We ran PBEsol on r2SCAN+rVV10 geometries on TiO2:La,Sb (rutile, 1 La_Ti + 1 Sb_Ti in 16 f.u.) (lowest arrangement found, stress-free, space group P1, the ideal rutile cell's axes a ≤ b) (remark: not checked against measurements; the rutile cell is partly reconstructed; the rutile cell can't hold a distortion that may lower it) and found that its site-averaged aa component of the La Born effective charge tensor is 4.44 e, its average La Born charge Z* parallel to b is 4.42 e, its mean cc component of the Born effective charge tensor of La is 5.39 e, its site-averaged aa component of the O Born effective charge tensor is -2.87 e, its average O Born charge Z* parallel to b is -2.90 e and its mean cc component of the Born effective charge tensor of O is -3.40 e.